1. clean InP(110) surface, F atom (bonded to In of the surface) of the adsorbed product of the step WF6 → WF5* + F*, at a coverage of 0.68/nm²: r2SCAN+rVV10 (remark: the product may have lower forms) bond length F-In (to the surface) 1.97 Å, height above the adsorbate-free surface's top heavy atom 1.2 Å